Calculated properties

bixbyite In2O3 [Ia-3], Cd on In's site, charge +1, spin 1, on the In site with 6 O at a mean 2.19 Å, about C2 symmetry, nucleus: In with 6 O at 2.15 to 2.27 Å, 2.27 Å from the atom with the most spin, mean of 2 alike | r2SCAN on HSE06 geometries (remark: a lower, rearranged state exists) | quadrupole coupling eQVzz/h of ¹¹⁵In: 153 MHz | net spin on the atom (in its Voronoi cell): -0.005 electrons